PET-MAD-S 1.6 (machine-learned potential) predicts that tetragonal VTiRh6 (P4/mmm, No. 123) (remark: without LO-TO splitting) has a highest Γ-point phonon frequency of 253 cm^-1.

PBEsol predicts that rhombohedral Ca2Zn3S5 (R3m, No. 160) (remark: without LO-TO splitting) has a highest Γ-point phonon frequency of 370 cm^-1.

MACE-MPA-0+D3(BJ) (machine-learned potential) predicts that cubic Ba2HfZrO6 (Fm-3m, No. 225) (-2% biaxial strain in the (001) plane) (remark: without LO-TO splitting) has a highest Γ-point phonon frequency of 828 cm^-1.

HSE06 gives Co2NiAl3 (C2/m) (remark: without LO-TO splitting) a highest Γ-point phonon frequency of 408 cm^-1.

r2SCAN predicts that AgInC4N4 (P-43m) (remark: without LO-TO splitting) has a highest Γ-point phonon frequency of 2276 cm^-1.

HSEsol gives Rh2In2Sn (P-3m1) (-3% biaxial strain in the (0001) plane) (remark: without LO-TO splitting) a highest Γ-point phonon frequency of 236 cm^-1.

MACE-MPA-0 (machine-learned potential) predicts that tetragonal Li5PTe (P4/mmm, No. 123) (remark: without LO-TO splitting) has a highest Γ-point phonon frequency of 438 cm^-1.

PET-OMat-S (machine-learned potential) predicts that Sr4CuAu (P4/mmm) (remark: without LO-TO splitting) has a highest Γ-point phonon frequency of 114 cm^-1.